We ran HSE06 on a (101)-oriented chalcopyrite MgSiAs<sub>2</sub> surface (top layer a half-occupied layer of As, then Mg, from the bulk band edges) and found that its E<sub>vac</sub> − E<sub>VBM</sub> is 5.00 eV.
When gallium on the arsenic site in alpha-quartz-type GaAsO<sub>4</sub> (space group No. 152) is calculated with r²SCAN with HSE06 band edges, the E(-2/-1) - E<sub>VBM</sub> is 3.25 eV and the E<sub>CBM</sub> - E(-2/-1) is 2.16 eV.